Calculated properties

HSE06 predicts that VB$_{2}$ (No. 166) has a density of states within about 0.2 eV of the Fermi level of 0.121 states/eV per atom.

rev-vdW-DF2 gives ZrSeTe (P21/m) (at 8 GPa) a density of states within about 0.2 eV of the Fermi level of 0.300 states/eV per atom.

GGA-PBEsol predicts that ZrTe (No. 216) has a density of states within about 0.2 eV of the Fermi level of 1.766 states/eV per atom, a mean Fermi velocity of 2.229 10⁵ m/s and an energy relative to the I41md structure of 952.5 meV/atom.

r²SCAN gives Mn$_{3}$Al (No. 123) a density of states within about 0.2 eV of the Fermi level of 0.936 states/eV per atom and a mean Fermi velocity of 2.191 10⁵ m/s.

LDA gives In$_{3}$Se$_{4}$ (No. 166) (-1.2% uniaxial strain along [1-100]) a density of states within about 0.2 eV of the Fermi level of 0.164 states/eV per atom.

TPSS gives CaNiSn (No. 129) (+1% uniaxial strain along [001]) a density of states within about 0.2 eV of the Fermi level of 0.718 states/eV per atom.

LDA gives TaWN (No. 129) a density of states within about 0.2 eV of the Fermi level of 0.261 states/eV per atom.

GGA-PBEsol predicts that TaPd$_{6}$Zn (No. 123) (at 9 GPa) (remark: doubtful) has a density of states within about 0.2 eV of the Fermi level of 0.413 states/eV per atom.

GGA-PBEsol gives PtAu2Fe4 (Cmmm) a density of states within about 0.2 eV of the Fermi level of 0.844 states/eV per atom, a spin polarisation near the Fermi level of -59.61 % and a largest spin moment on one atom of 2.650 μB.

GGA-PBEsol predicts that AgCuHgPbS$_{4}$ (No. 82) has a density of states within about 0.2 eV of the Fermi level of 0.225 states/eV per atom.

HSE06+D3(BJ) predicts that SnSSe (No. 160) (on the lattice of WSSe) has a density of states within about 0.2 eV of the Fermi level of 0.311 states/eV per atom.

LDA gives MnCo$_{3}$Pd$_{2}$Ni$_{2}$ (No. 115) a density of states within about 0.2 eV of the Fermi level of 1.104 states/eV per atom, a spin polarisation near the Fermi level of -32.57 %, a shear modulus (Hill average) of 98.49 GPa, a Young's modulus (Hill average) of 256.6 GPa, an elastic constant C11 of 296.3 GPa and an elastic constant C12 of 183.9 GPa.